Compound	Method	Remark	Barrier height from the adsorbed reactant to the transition state [eV]
reaction Ti(N(CH3)2)2(NH)Cl* → Ti(N(CH3)2)2Cl* + NH* on N/Ti-terminated TiN(100)	r2SCAN+rVV10//rev-vdW-DF2	the same calculation in rev-vdW-DF2 missed its lab check	2.85